Simulation summary

NbTi₃ (space group #38) was studied in PBEsol+DMFT, where its computed VBM–CBM gap equals 0.00 eV. When NbTi3 (phase not stated) is measured, the band gap is 0 eV (a metal, no gap).
Within DFT-PBEsol, Ni₉Pt₂Mn (space group #164) is found to have a computed VBM–CBM gap of 0.00 eV.
CuSr₂O₂Br(112̄0) (space group #166) (slab thickness = 6.0 Å) was studied in HSEsol, where its computed VBM–CBM gap equals 2.79 eV.
HgCaSrP₂(010) (space group #36) (slab thickness = 8.3 Å) was studied in hybrid DFT (HSE06), where its computed VBM–CBM gap equals 1.02 eV.
CuFeHf₂(110) (space group #225) (slab thickness = 8.9 Å) was studied in hybrid DFT (HSE06), where its computed VBM–CBM gap equals 0.00 eV.
Within hybrid DFT (HSE06), BaGe₇As₆P₆ (space group #2) is found to have a computed VBM–CBM gap of 1.39 eV.
NbHf₂VC₄(010) (space group #12) (slab thickness = 6.3 Å) was studied in HSEsol, where its computed VBM–CBM gap equals 0.00 eV.
Au₂CaSiS₄ (space group #23) was studied in mBJ, where its computed VBM–CBM gap equals 1.79 eV.